{"formula": "amorphous In2O3", "case": "In atom (bonded to 6 O at 2.11 to 2.35 Å) (the higher in coupling of 2 such), defect-free quenched configuration #5", "xc": "DFT-r2SCAN", "remark": "such values missed their lab check, which had only other elements; a learned potential made the glass", "nuclear quadrupole interaction constant C_Q(¹¹⁵In) [MHz]": 202, "electric-field-gradient (EFG) asymmetry η": 0.76}
{"formula": "amorphous indium zinc oxide with an atomic In:Zn ratio of 2:1", "case": "In atom (bonded to 6 O; 2.68 Å from the defect) at an O vacancy holding two H (charge +2; as one H on metal and a hydroxyl; the missing O was bonded to 4 In; nearest metals In at 1.9 Å, In at 2.4 Å, In at 2.5 Å, In at 2.9 Å and Zn at 3.5 Å)", "xc": "HSE06 on r2SCAN geometries", "remark": "such values missed their lab check, which had only other elements; a learned potential made the glass", "nuclear quadrupole interaction constant C_Q(¹¹⁵In) [MHz]": 315}
{"formula": "amorphous In-Ga oxide (In:Ga = 2:1)", "case": "In atom (with a share of the trapped electrons; neighbours O at 2.10, 2.18, 2.26, 2.26 and 2.33 Å; nearest metal In at 3.13 Å; 1.9 Å from the defect) at an O vacancy (charge 0; the missing O was bonded to 4 In; nearest metals In at 1.8 Å, In at 1.9 Å, In at 2.4 Å, In at 2.5 Å and Ga at 3.5 Å)", "xc": "LAK on r2SCAN geometries", "remark": "such values missed their lab check, which had only other elements; a learned potential made the glass; the sign means little, as η is near 1", "nuclear quadrupole interaction constant C_Q(¹¹⁵In) [MHz]": 192, "electric-field-gradient (EFG) asymmetry η": 0.73}
{"formula": "amorphous In-Zn oxide (In:Zn = 5:1)", "case": "In atom (bonded to 5 O; to 6 O without the defect; 3.33 Å from the defect) at interstitial H (charge -1; as a hydroxyl; nearest metals In at 2.5 Å, In at 2.5 Å, In at 2.6 Å, In at 2.9 Å and In at 2.9 Å)", "xc": "LAK on r2SCAN geometries", "remark": "such values missed their lab check, which had only other elements; a learned potential made the glass; the structure isn't a minimum in HSE06; it may ionize in a larger cell; metals trap two of the electrons, and in HSE06 such forms are almost never as stable as charge +1; includes a lasting rearrangement of the glass", "nuclear quadrupole interaction constant C_Q(¹¹⁵In) [MHz]": 179}
{"formula": "amorphous In-Ga-Zn-O (In:Ga:Zn = 10:1:1)", "case": "In atom (bonded to 6 O; 2.60 Å from the defect) at an O vacancy holding two H (charge +2; as one H on metal and a hydroxyl; the missing O was bonded to 2 In and 1 Ga; nearest metals Ga at 1.8 Å, In at 2.0 Å, In at 2.3 Å, In at 3.2 Å and In at 3.5 Å)", "xc": "DFT-r2SCAN", "remark": "such values missed their lab check, which had only other elements; a learned potential made the glass", "nuclear quadrupole interaction constant C_Q(¹¹⁵In) [MHz]": -115, "electric-field-gradient (EFG) asymmetry η": 0.76}
{"formula": "amorphous In-Ga oxide (In:Ga = 3:1)", "case": "In atom (bonded to 6 O; 3.48 Å from the defect) at an O vacancy holding one H (charge -1; as H on metal; the missing O was bonded to 2 In and 2 Ga; nearest metals Ga at 1.8 Å, In at 2.3 Å, In at 2.6 Å, Ga at 3.4 Å and Ga at 3.5 Å)", "xc": "LAK on r2SCAN geometries", "remark": "such values missed their lab check, which had only other elements; a learned potential made the glass; the structure isn't a minimum in HSE06; it may ionize in a larger cell; metals trap two of the electrons, and in HSE06 such forms are almost never as stable as charge +1; includes a lasting rearrangement of the glass", "nuclear quadrupole interaction constant C_Q(¹¹⁵In) [MHz]": 68}
{"formula": "amorphous In-Ga-Zn oxide (In:Ga:Zn = 3:1:1)", "case": "In atom (bonded to 6 O; 3.12 Å from the defect) at an O vacancy holding two H (charge 0; as two H on metals; the missing O was bonded to 1 In and 2 Ga; nearest metals Ga at 2.0 Å, Ga at 2.2 Å, In at 2.7 Å, In at 3.4 Å and In at 3.6 Å)", "xc": "DFT-r2SCAN", "remark": "such values missed their lab check, which had only other elements; a learned potential made the glass", "nuclear quadrupole interaction constant C_Q(¹¹⁵In) [MHz]": 259, "electric-field-gradient (EFG) asymmetry η": 0.28}
{"formula": "amorphous In-Ga-Zn-O (In:Ga:Zn = 3:2:1)", "case": "In atom (with a share of the trapped electrons; neighbours O at 2.11, 2.12 and 2.17 Å; nearest metal In at 2.90 Å; 3.02 Å from the defect) at interstitial H (charge -1; as a hydroxyl; nearest metals Ga at 2.4 Å, In at 2.5 Å, In at 2.8 Å, In at 3.0 Å and In at 3.6 Å)", "xc": "HSE06 on r2SCAN geometries", "remark": "such values missed their lab check, which had only other elements; a learned potential made the glass; it may ionize in a larger cell; metals trap two of the electrons, and in HSE06 such forms are almost never as stable as charge +1", "nuclear quadrupole interaction constant C_Q(¹¹⁵In) [MHz]": 140, "electric-field-gradient (EFG) asymmetry η": 0.64}
{"formula": "amorphous indium gallium oxide with an atomic In:Ga ratio of 1:1", "case": "In atom (with a share of the trapped electrons; neighbours O at 2.07, 2.17, 2.32 and 2.45 Å; nearest metal Ga at 2.96 Å; 1.64 Å from the defect) at an O vacancy (charge 0; the missing O was bonded to 3 In and 1 Ga; nearest metals In at 1.6 Å, In at 2.0 Å, Ga at 2.4 Å, In at 2.4 Å and In at 3.7 Å)", "xc": "DFT-r2SCAN", "remark": "such values missed their lab check, which had only other elements; a learned potential made the glass; the sign means little, as η is near 1", "nuclear quadrupole interaction constant C_Q(¹¹⁵In) [MHz]": -302, "electric-field-gradient (EFG) asymmetry η": 0.98}
{"formula": "amorphous In-Ga-Zn oxide (In:Ga:Zn = 2:1:2)", "case": "In atom (bonded to 6 O; to 5 O without the defect; 2.67 Å from the defect) at interstitial H (charge +1; as a hydroxyl; nearest metals Zn at 2.4 Å, In at 2.7 Å, In at 2.7 Å, In at 2.8 Å and Zn at 2.9 Å)", "xc": "HSE06 on r2SCAN geometries", "remark": "such values missed their lab check, which had only other elements; a learned potential made the glass", "nuclear quadrupole interaction constant C_Q(¹¹⁵In) [MHz]": 209}
{"formula": "amorphous InGaZnO4", "case": "In atom (bonded to 5 O; 3.89 Å from the defect) at an O vacancy with one H 2.2 Å away (charge -1; as H on metal; the missing O was bonded to 1 In, 1 Ga and 1 Zn; the metals nearest to the vacant site are In at 1.6 Å, Ga at 1.7 Å, Zn at 2.5 Å, Zn at 2.7 Å and Ga at 3.7 Å)", "xc": "LAK on r2SCAN geometries", "remark": "such values missed their lab check, which had only other elements; a learned potential made the glass; metals trap two of the electrons, and in HSE06 such forms are almost never as stable as charge +1", "nuclear quadrupole interaction constant C_Q(¹¹⁵In) [MHz]": -160}